Simulation summary

Crystal  Case  Theory  Remark  Atoms-in-molecules (AIM) charge on neon [e]  Largest shift in position of a host atom [Å]  Strain energy of the glass network [eV]
densified vitreous SiO2  one Ne atom, static geometry at the minimum-energy site of one simulation cell, centre 2.8 Å from the closest atom of the guest-free glass, closest contact Ne···O = 2.83 Å  r2SCAN+rVV10  the glass is a bond-switching model  -0.02  0.04  0.00
organosilicate glass (SiCOH) with CH2 as a quarter of its bridges (modelled as Si32C16O48H32)  one Ne atom, at one cell's bottleneck, in a ring of 9 Si, 3 C and 6 O atoms, centred 1 Å from the nearest atom of the undisturbed glass, closest contact Ne to H 2.08 Å, at the transition state  r2SCAN+rVV10  the glass is a bond-switching model  -0.03  1.54  0.34